Calculated properties

Si(110), with one H on each top Si atom, etch step (*Si)(*SiH)Si(OH)2 + H2O(g) → (*SiH)Si(OH)3 + *SiH (H2O breaking the Si-Si back bond; once the site has reacted with 1 H2O), 1.25 nm² cell
functional: r2SCAN+rVV10
remark: this method missed its lab check on barriers
activation barrier (from the adsorbed state): 1.09 eV
transition-state energy (relative to the separated reactants): 0.58 eV
reverse barrier: 2.20 eV
overall barrier (largest rise from any state to a later one): 1.09 eV

germanium (100) surface in the 2×1 reconstruction with one hydrogen atom at each end of every dimer, etch step (*Ge)2(*GeH)GeH + NF2(g) → (*Ge)2(*GeH)Ge• + NHF2(g) (NF2• taking H), A$_{cell}$ = 1.28 nm²
functional: rev-vdW-DF2//r2SCAN+rVV10
remark: r2SCAN+rVV10 missed its lab check on barriers; semilocal DFT tends to lower or remove radicals' barriers
activation barrier (from the adsorbed state): 0.11 eV
transition-state energy (relative to the separated reactants): -0.02 eV
reverse barrier (from the adsorbed products): 0.48 eV
overall barrier (largest rise from any state to a later one, desorption included): 0.24 eV

a-SiO$_{2}$ with 4.1 F atoms/nm², etch step (*O)2SiF2 + H2O(g) → (*O)SiF2(OH) + *OH (H2O breaking the Si-O back bond; once the site has reacted with 1 HF), site: Si, initial bonds: F 1.56 Å, F 1.57 Å, O 1.60 Å, O 1.60 Å, bond broken: 1.60 Å, cell area: 1.45 nm²
functional: RPBE//r2SCAN+rVV10
remark: r2SCAN+rVV10 missed its lab check on barriers; one patch of a glass that a learned potential made; one site of one small amorphous model; the surface is metastable, as it has a lower form
activation barrier (from the adsorbed state): 1.10 eV
transition-state energy (relative to the separated reactants): 1.10 eV
reverse barrier: 1.17 eV

AlN(10-10), with one NH2 on each top Al and one H on each top N, reaction N-AlMe2* + NH2 → N-AlMe(NH2)* + Me (ligand's substitution by a radical; following N-H* + AlMe3 → N-AlMe2* + CH4; the grafted Al is bonded to one N and one NH2 of the surface), 0.93 nm² cell
functional: RPBE//r2SCAN+rVV10
remark: not checked against measurements
activation barrier (from the adsorbed state): 0.94 eV
transition-state energy (relative to the separated reactants): 0.95 eV
reverse barrier (from the adsorbed products): 2.03 eV

(0001) face of beta-Si$_{3}$N$_{4}$ bearing 6.0 fluorine atoms and 6.0 NH groups per square nanometer, etch step (*N)2(*NH)SiF + CF4(g) → (*N)2SiF2 + *NH(CF3) (CF4 breaking the Si-N back bond (to *NH)), A$_{cell}$ = 1.50 nm²
functional: HSE06-D3(BJ)//r2SCAN+rVV10 with a CCSD(T) cluster correction
remark: r2SCAN+rVV10 missed its lab check on barriers; a structure isn't fully relaxed
activation barrier (from the adsorbed state): 5.17 eV
transition-state energy (relative to the separated reactants): 4.99 eV
reverse barrier (from an intermediate): 2.14 eV
overall barrier (largest rise from any state to a later one): 5.17 eV